Hf4Zr2MnZn5 (space group Cm) by optPBE-vdW (remark: doubtful: it includes the strain energy of another functional's geometry) → E_f -0.2 eV/atom
MgB4 (magnesium tetraboride) (space group Pnma) by vdW-DF2 → E_f -0.2 eV/atom; vs experiment: formation enthalpy = -25.1 kcal/mol (298 K, high-temperature equilibrium)
Ca4PbTe5 (space group I4/mmm) by r2SCAN → E_f -1.6 eV/atom
Hf2Te3Se (space group Pm) by rev-vdW-DF2 → E_f -0.9 eV/atom
Ca5MnP4 (space group Cm) by r2SCAN (remark: not the ground state) → E_f -1.2 eV/atom
Y3GaAl3N7 (space group Cm) by vdW-DF (remark: doubtful: it includes the strain energy of another functional's geometry) → E_f -1.4 eV/atom
In3AlAs2Sb2 (space group R3m) by LDA (remark: doubtful: it includes the strain energy of another functional's geometry) → E_f -0.1 eV/atom
NbV2 (space group P63/mmc) by MACE-MPA-0 (machine-learned potential) → E_f -0.1 eV/atom
Sr3Au2Pb4 (space group C2/m) by MACE-MPA-0 (machine-learned potential) → E_f -0.5 eV/atom
K6AsBi (space group P-6m2) by optB88-vdW (remark: doubtful: it includes the strain energy of another functional's geometry) → E_f -0.4 eV/atom
Hf3Rh2NiGa3 (space group P-62m) by PET-OMat-S (machine-learned potential) → E_f -0.8 eV/atom
Ag2GeTe3 (space group Imm2) by MS0 (remark: doubtful: it includes the strain energy of another functional's geometry) → E_f -0.1 eV/atom